Calculated properties

Q: What does r2SCAN give for C54 TiSi₂ (uniaxial [001] strain of -1.2%)?
A: The maximum first-shell bond length around titanium is 2.771 Å and the ⟨ε⊥⟩ is 0.223 %.